DFT results

sapphire (Al2O3), H_i-Ge_Al, charge +1, spin 1/2, about C1 symmetry, nucleus: O with 1 H at 0.99 Å and 3 Al at 1.90 to 2.08 Å, 2.45 Å from the atom with the most spin by DFT-HSE06 (remark: this charge is never the stable one) => net p spin on the atom (in its PAW sphere) 0.013 electrons